GaAl4P5 [Cm, monoclinic], neutral copper at an interstitial site, supercell of 30 atoms | DFT (PBEsol) | maximum host-atom displacement: 0.061 Å
Cd4SSe3 [P3m1, trigonal], neutral interstitial sulfur, supercell of 32 atoms | r2SCAN meta-GGA | maximum host-atom displacement: 1.213 Å
C49 titanium disilicide, neutral boron at an interstitial site, supercell of 30 atoms | DFT (PBEsol) | maximum host-atom displacement: 0.239 Å
GaAlP2 [P-4m2, tetragonal], neutral hydrogen at an interstitial site, supercell of 32 atoms | DFT (PBEsol) | maximum host-atom displacement: 0.876 Å
BaPbTi2O6 [P4mm], neutral Pb interstitial, 30-atom cell | DFT (PBEsol) | maximum host-atom displacement: 0.984 Å
SnSi2CGe2 [P3m1, trigonal], neutral tin-site vacancy, supercell of 24 atoms | r2SCAN meta-GGA | maximum host-atom displacement: 0.337 Å
rhombohedral FeF3 [R-3c], neutral Kr interstitial, 32-atom cell | r2SCAN meta-GGA (remark: not the ground state) | maximum host-atom displacement: 0.593 Å
MAX-phase Ti2AlN, neutral oxygen at an interstitial site, supercell of 32 atoms | r2SCAN meta-GGA | maximum host-atom displacement: 0.130 Å
Nb2W2S7Se [P3m1, trigonal], neutral interstitial niobium, supercell of 36 atoms | PBE+D3(BJ) | maximum host-atom displacement: 1.431 Å
ZrSi5N8 [I-4], neutral O interstitial, 28-atom cell | DFT-LDA | maximum host-atom displacement: 0.492 Å
MnS [I-4m2], neutral S interstitial, 32-atom cell | r2SCAN meta-GGA | maximum host-atom displacement: 0.437 Å
monoclinic lanthanum tantalate, neutral copper at an interstitial site, supercell of 24 atoms | DFT (PBE) | maximum host-atom displacement: 0.186 Å
hafnium nitride (HfN) [P63/mmc, hexagonal], neutral hydrogen at an interstitial site, supercell of 36 atoms | r2SCAN meta-GGA | maximum host-atom displacement: 0.053 Å
monoclinic hafnium oxide [P21/c, monoclinic], neutral interstitial oxygen, supercell of 24 atoms | DFT (PBEsol) | maximum host-atom displacement: 0.738 Å
YBiGa2O6 [R3, rhombohedral], neutral interstitial oxygen, supercell of 30 atoms | DFT (PBE) | maximum host-atom displacement: 0.574 Å
iridium (Ir), neutral interstitial iridium, supercell of 27 atoms | r2SCAN meta-GGA | maximum host-atom displacement: 0.373 Å
GeBiSbTe4 [C2/m, monoclinic], neutral oxygen at an interstitial site, supercell of 42 atoms | rVV10 | maximum host-atom displacement: 0.513 Å
Na2CdSiO4 [C2221], neutral O vacancy (site 2 of 2), 32-atom cell | r2SCAN meta-GGA | maximum host-atom displacement: 0.478 Å
Ba3SrSi8 [R32, rhombohedral], neutral hydrogen at an interstitial site, supercell of 24 atoms | DFT (PBEsol) | maximum host-atom displacement: 0.255 Å
ZrSnS2Se2 [Pm, monoclinic], neutral lithium at an interstitial site, supercell of 24 atoms | PBE+D3(BJ) | maximum host-atom displacement: 0.299 Å
lithium orthotantalate (Li3TaO4) [Pmn21, orthorhombic], neutral interstitial tantalum, supercell of 32 atoms | DFT (PBEsol) | maximum host-atom displacement: 1.485 Å
TlTi5Se8 [C2/m, monoclinic], neutral interstitial thallium, supercell of 28 atoms | DFT (PBE) | maximum host-atom displacement: 1.388 Å
Li3Ag3Sn2 [Pmm2], neutral Sn interstitial, under -1% of biaxial strain in the (001) plane (on the ordered crystal's own axes), 32-atom cell | DFT (PBEsol) | maximum host-atom displacement: 2.667 Å
MgHgSe2 [P3m1, trigonal], neutral interstitial magnesium, supercell of 36 atoms | DFT-LDA | maximum host-atom displacement: 3.216 Å